First-principles data

a-In-Ga-O (cation ratio In:Ga = 1:2), Ga atom (bonded to 6 O; to 4 O without the defect; 2.92 Å from the defect) at interstitial H (charge +1; as a hydroxyl; nearest metals Ga at 2.3 Å, Ga at 2.7 Å, In at 2.7 Å, Ga at 2.8 Å and Ga at 2.9 Å) by DFT (r2SCAN) (remark: not checked against measurements; a learned potential made the glass; includes a lasting rearrangement of the glass; without the cell's charged background, about 0.2 eV higher per unit of positive charge; with the core hole its sign may differ) => Ga 1s BE shift (initial state only) vs. mean Ga BE of the defect-free film 0.28 eV, defect-induced initial-state shift in the Ga 1s binding energy of the same atom 0.00 eV
non-crystalline In–Ga–Zn oxide with [In]:[Ga]:[Zn] = 1:4:1, Ga atom (bonded to 6 O; 3.65 Å from the defect) at interstitial H (charge +1; as a hydroxyl; nearest metals Ga at 2.5 Å, Ga at 2.6 Å, Ga at 2.6 Å, Ga at 3.1 Å and Ga at 3.2 Å) by DFT (r2SCAN) (remark: not checked against measurements; a learned potential made the glass; without the cell's charged background, about 0.2 eV higher per unit of positive charge; with the core hole its sign may differ) => Ga 1s BE shift (initial state only) vs. mean Ga BE of the defect-free film 0.09 eV, defect-induced initial-state shift in the Ga 1s binding energy of the same atom 0.22 eV